Calculated properties

formula & space group & system & theory & result \\
\hline
In2TeSe & R3m & sheet, 2 layers & MACE-MPA-0+D3(BJ) (machine-learned potential) & energy of cleavage 0.4 J/m2 \\
MnP$_{2}$SnS$_{6}$ & - & two-dimensional crystal & LDA & a-axis length 6.199 Å; average nearest-neighbor distance 2.167 Å; thickness between the outermost atoms 3.279 Å; ⟨d$_{NN}$⟩ for S 2.035 Å \\